Calculations on a neutral Fe vacancy (next to 2 Fe, 6 Ni and 4 Pt) in Fe4Pt3Ni5 (Pm) (24-atom cell, from the pure elements) with HSE06 (remark: doubtful: it includes the strain energy of another functional's geometry) yield a formation energy of 1.59 eV.

Calculations on a neutral Mo vacancy (site 1 of 2) in Ti2SiMoC4 (P3m1) (supercell size: 48 atoms, reference: pure elements) with r2SCAN+SOC (remark: doubtful: it includes the strain energy of another functional's geometry) yield a formation energy of 2.22 eV.

With r2SCAN+SOC, we obtain for a neutral Ba vacancy in BaMgAuAg (R3m) (32-atom cell, from the pure elements) (remark: doubtful: it includes the strain energy of another functional's geometry) a formation energy of 2.68 eV.

Calculations on a neutral Si vacancy in CaCo2SiP (I4mm) (supercell size: 25 atoms, reference: pure elements) with LDA (remark: doubtful: it includes the strain energy of another functional's geometry) yield a formation energy of 3.10 eV.

With HSE06, we obtain for a neutral Sc antisite on the Y site in YScRhPt (P4mm) (supercell size: 32 atoms, reference: pure elements) (remark: doubtful: it includes the strain energy of another functional's geometry) a formation energy of -0.15 eV.

With r2SCAN+rVV10, we obtain for a neutral O interstitial in NbWCo4 (P-3m1) (36-atom cell, from the pure elements) (remark: doubtful: it includes the strain energy of another functional's geometry) a formation energy of -1.50 eV.

Calculations on a neutral Si vacancy in inverse perovskite Ba3SiO (supercell size: 40 atoms, reference: pure elements) with PBEsol yield a formation energy of 2.01 eV.

With SevenNet-0 (machine-learned potential), we obtain for a neutral Ni vacancy in Ti2RhNiSb2 (R3m) (supercell size: 24 atoms, reference: pure elements) a formation energy of 1.16 eV.

With r2SCAN+D4, we obtain for a neutral C vacancy in Al4CN2O (I-42m) (supercell size: 40 atoms, reference: pure elements) a formation energy of 4.29 eV.

Calculations on a neutral O vacancy (next to 1 Te) in rubidium tellurate (I4/mmm) (supercell size: 35 atoms, reference: pure elements) with HSE06 (remark: doubtful: it includes the strain energy of another functional's geometry) yield a formation energy of 1.22 eV.

Calculations on a neutral Zr vacancy in ZrIr2Cu (P4/mmm) (32-atom cell, from the pure elements) with PBEsol yield a formation energy of 5.42 eV.

Calculations on a neutral Si interstitial in Mn2Al3Si2 (Cm) (35-atom cell, from the pure elements) with r2SCAN (remark: doubtful: a label or description may not fit the structure that was computed) yield a formation energy of 0.21 eV.